Simulation summary

formula & system & functional & remark & most stable charge state from the VBM to the CBM of 4H-SiC [e] \\
\hline
O vacancy near the interface of SiO2 on the polar faces of 4H-SiC & 0.7 Å from interface 2 on the amorphous SiO2 side, C-face (000-1) 4H-SiC/SiO2 interface & r2SCAN meta-GGA & one site in one model; shallow levels aren't counted & 0.00 \\